Simulation summary

When Bi2GeTe4 (space group R-3m) is calculated with r2SCAN with spin-orbit coupling, the bandgap computed using r2SCAN with SOC is 0.10 eV. Experimentally, Bi2GeTe4 (R-3m) has an optical gap of 0.23 eV (298 K).